DFT results

amorphous InGaZnO4 (cooled at 270 K/ps), Zn atom (with a share of the trapped electrons; neighbours O at 1.98, 2.05 and 2.23 Å; nearest metal In at 2.66 Å; 1.99 Å from the defect) at an O vacancy holding one H (charge -1; as H on metal; the missing O was bonded to 2 In, 1 Ga and 1 Zn; nearest metals In at 1.9 Å, Ga at 1.9 Å, Zn at 2.0 Å, In at 2.7 Å and Ga at 3.6 Å) by r2SCAN meta-GGA (remark: such values missed their lab check; a learned potential made the glass; it may ionize in a larger cell; metals trap two of the electrons, and in HSE06 such forms are almost never as stable as charge +1) => nuclear quadrupole coupling constant C_Q of ⁶⁷Zn 15.4 MHz, EFG tensor asymmetry 0.77